## amorphous organosilicate dielectric (SiCOH) with a CH2 bridge fraction of 0.25 (model composition Si32C16O48H32), reaction Si-C + H2O → Si-OH + H-C of one molecule with one Si-C bond, lowest located in a site search for this bond type
r2SCAN on r2SCAN+rVV10 geometries results
remark: the same calculation in r2SCAN+rVV10 missed its lab check on reaction energies; the glass is a bond-switching model
E(product) − E(empty glass) − E(free molecule): -1.07 eV

## the reaction Si(CH3)3(OC(CF3)(CHC(CF3)(O)))* → hfac* + Si(CH3)3* on Ir(111), hfac: hexafluoroacetylacetonate
RPBE//rev-vdW-DF2 results
remark: not checked against measurements
reaction energy for separately adsorbed reactants and products: -0.05 eV

## surface reaction CH2CHCHC_ads → CHCHCHC_ads + H_ads on NiAl(110), Al/Ni termination
optB88-vdW//rev-vdW-DF2 results
remark: not checked against measurements
reaction energy for separately adsorbed reactants and products: 0.08 eV

## reaction Al(CH3CH(CH3)O)(N(CH3)2)* → Al(CH3CH(CH3)O)* + N(CH3)2* on Al-terminated γ-TiAl(110)
rev-vdW-DF2 results
remark: this method puts whole depositions too far uphill
reaction energy for separately adsorbed reactants and products: 0.58 eV

## elementary step CH3N(CH2)CH2CH(CH3)O* + O* → CH3N(CH)CH2CH(CH3)O* + OH* on Ni(111)
rev-vdW-DF2 results
remark: not checked against measurements
reaction energy for separately adsorbed reactants and products: 0.12 eV

## H2(ads) + Cl(ads) → HCl(ads) + H(ads) on Si-terminated tetragonal MoSi2(112)
r2SCAN+rVV10//rev-vdW-DF2 results
remark: not checked against measurements
reaction energy for separately adsorbed reactants and products: 0.75 eV

## the reaction SiHI3* → SiHI2* + I* on Si-terminated NbSi2(10-12)
r2SCAN+rVV10//rev-vdW-DF2 results
remark: not checked against measurements; an adsorbate has partly split
reaction energy for separately adsorbed reactants and products: -0.63 eV

## amorphous SiO2 with 4.1 OH per nm², reaction O-H* + Hf(NMe2)4 → O-Hf(NMe2)3* + HNMe2 (Hf(NMe2)4 = tetrakis(dimethylamido)hafnium) at a full inhibitor layer of HCOOH (bound by HCOOH + OH* → CHO2* + H2O; 4.1 per nm²), less one molecule per cell,, 1.45 nm² cell
rev-vdW-DF2//r2SCAN+rVV10 results
remark: not checked against measurements; one patch of a glass that a learned potential made; the slab has a lower form
reaction energy before product desorption, relative to the separated reactants: -1.79 eV
overall reaction energy, separated reactants to separated products: -1.33 eV

## reaction Rh(C2H4)2(acac)* → Rh(CH3C(O)CHC(CH2)O)(C2H4)2* + H* on Rh(111), acac: acetylacetonate
r2SCAN+rVV10//rev-vdW-DF2 results
remark: this method puts whole depositions too far uphill; the slab's lower magnetic state isn't used
reaction energy for separately adsorbed reactants and products: -0.42 eV

## amorphous HfO2 with 6.7 OH per nm², reaction O-H* + HfCl4 → O-HfCl3* + HCl at a full inhibitor layer of 2,2,6,6-tetramethyl-3,5-heptanedione (enol) (bound by Hthd + OH* → C11H19O2* + H2O; 1.7 per nm²), less one molecule per cell,, 1.19 nm² cell
rev-vdW-DF2//r2SCAN+rVV10 results
remark: not checked against measurements; one patch of a glass that a learned potential made
overall reaction energy, separated reactants to separated products: -1.14 eV

## reaction Ti(CH3CH(CH3)O)3(NH3)* → Ti(CH3CH(CH3)O)2(NH3)* + CH3CH(CH3)O* on N/Ti-terminated TiN(100)
RPBE//rev-vdW-DF2 results
remark: this method puts whole depositions too far uphill
reaction energy for separately adsorbed reactants and products: 0.21 eV

## the reaction Ru(EtCp)(dmpd)* + O* → Ru(EtCp)* + CH3C(CH2)CHC(CH3)CH2O* on Ru(0001), dmpd: 2,4-dimethylpentadienyl
RPBE//rev-vdW-DF2 results
remark: this method puts whole depositions too far uphill; an adsorbed state has a lower form, perhaps behind a barrier
reaction energy for separately adsorbed reactants and products: -0.97 eV

## WOBr2* → WBr2* + O* on W(110)
RPBE//rev-vdW-DF2 results
remark: this method puts whole depositions too far uphill
reaction energy for separately adsorbed reactants and products: -1.02 eV

## MoO(HCl)(NH)* dissociation to MoO(NH)* + HCl* on β-Mo2N(001) (Mo/N termination)
r2SCAN+rVV10//rev-vdW-DF2 results
remark: this method puts whole depositions too far uphill
reaction energy for separately adsorbed reactants and products: -0.10 eV

## clean (111) facet of Cu, reaction HfCpCl3 → Hf(C5H5)Cl2* + Cl* (HfCpCl3 = trichloro(cyclopentadienyl)hafnium), 0.88 nm² periodic slab model
r2SCAN+rVV10 results
remark: not checked against measurements
reaction energy before product desorption, relative to the separated reactants: -1.33 eV

## surface reaction SiClF_ads → SiF_ads + Cl_ads on NiSi(111), Ni/Si termination
optB88-vdW//rev-vdW-DF2 results
remark: not checked against measurements
reaction energy for separately adsorbed reactants and products: -0.63 eV

## the reaction SiH2F* → SiHF* + H* on Ru/Si-terminated CsCl-type RuSi(110)
rev-vdW-DF2 results
remark: not checked against measurements
reaction energy for separately adsorbed reactants and products: 0.24 eV

## step-and-terrace 4H-SiC(000-1) surface, H-covered, with a step height of one bilayer, reaction H* + H* → H2(g) (recombinative desorption) at two neighbouring atoms of a step's edge (Si-H and Si-H), 2.62 nm² simulation cell
r2SCAN+rVV10 results
remark: not checked against measurements
reaction energy to the adsorbed products, before desorption: 3.09 eV

## the reaction Al(N(CH3)2)Br2* → Al(N(CH3)2)Br* + Br* on Al-terminated Al3Ti(110)
RPBE//rev-vdW-DF2 results
remark: this method puts whole depositions too far uphill
reaction energy for separately adsorbed reactants and products: -0.01 eV

## N2* → 2 N* on O-precovered Mo(110) (10.7 O/nm²), periodic surface cell of 1.12 square nanometres
RPBE//rev-vdW-DF2 results
remark: not checked against measurements; the layer rearranges into a higher form than its reference, and a lower one may exist; the layer has a lower arrangement that the search missed
reaction energy for separately adsorbed reactants and products: -1.66 eV

## reaction H2* + O* → OH* + H* on Al-terminated RuAl(100)
optB88-vdW//rev-vdW-DF2 results
remark: not checked against measurements
reaction energy for separately adsorbed reactants and products: -0.36 eV

## amorphous MoO3 with 4.1 OH per nm² (a model of molybdenum's native oxide), reaction hexyne → C6H9* + H* (by C-H scission; hexyne = 3-hexyne), 1.46 nm² cell
optB88-vdW//r2SCAN+rVV10 results
remark: not checked against measurements; one patch of a glass that a learned potential made
reaction energy before product desorption, relative to the separated reactants: -0.80 eV

## Si(111) covered by 1 ML H (one per top Si atom), etch step (*Si)2SiBr2 + Br2(g) → (*Si)SiBr3 + *SiBr (Br2 breaking the Si-Si back bond; once the site has reacted with 1 HBr), in-plane supercell area: 1.15 nm2
rev-vdW-DF2//r2SCAN+rVV10 results
remark: not checked against measurements; a ligand bridges two atoms, which the equation doesn't show; other bonds change too
reaction energy referenced to the separated reactants: 0.11 eV

## a-Al2O3 with an OH site density of 7.2 sites/nm², reaction O-H* + Mo(NtBu)2(NMe2)2 → O-Mo(NtBu)2(NMe2)* + HNMe2 (Mo(NtBu)2(NMe2)2 = bis(tert-butylimido)bis(dimethylamido)molybdenum), 2.22 nm² periodic slab model
ωB97M-V//r2SCAN+rVV10 results
remark: not checked against measurements; one patch of a glass that a learned potential made; the path is probably at a poor site; the slab has a lower form
reaction energy before product desorption, relative to the separated reactants: -1.38 eV
overall reaction energy, separated reactants to separated products: -0.26 eV
by-product desorption energy: 1.12 eV